{"formula": "Ti2Al2O7", "sg": "C2/c", "xc": "SevenNet-l3i5 (machine-learned potential)", "remark": "doubtful: it relaxed to a cell whose proportions differ from the given one's by over 8%", "bulk modulus [GPa]": 78}
{"formula": "Al4Co3", "sg": "I4/mmm", "case": "+1.5% biaxial strain in the (001) plane", "xc": "PBEsol", "lattice constant a [Å]": 3.036, "unit-cell parameter c [Å]": 18.97, "mass per unit volume [g/cm^3]": 5.407, "average distance from each atom to its closest neighbor [Å]": 2.441, "shortest Co–X distance (X in the first shell) [Å]": 2.390, "largest Co–ligand distance in the first coordination shell [Å]": 3.036}
{"formula": "Bi3Ag4Cd4Sb", "sg": "I4mm", "case": "on the lattice of Mg4Ag4Bi3Sb", "xc": "PBEsol", "average distance from each atom to its closest neighbor [Å]": 2.902, "mean bond length between the Cd site and its 9 nearest neighbours [Å]": 3.023}
{"formula": "MgNSe3", "sg": "R-3", "xc": "rev-vdW-DF2", "enthalpy of formation [eV per atom]": -0.07}